{"compound": "trigonal Ir₉Ba₄O₂₇", "space_group": "P3̄m1", "method": "r²SCAN", "formation energy [eV/atom]": -1.32}
{"compound": "tetragonal Sr₆AlZr₂Ge₂TaO₁₈", "space_group": "I4/m", "method": "r²SCAN", "formation energy [eV/atom]": -3.15}
{"compound": "Pb6Y2HfSn2Te13", "space_group": "P-1", "method": "r2SCAN+rVV10", "formation energy [eV/atom]": -0.73}
{"compound": "tetragonal Sr₃Ge₄Se", "space_group": "I4/mcm", "method": "r²SCAN", "formation energy [eV/atom]": -1.03}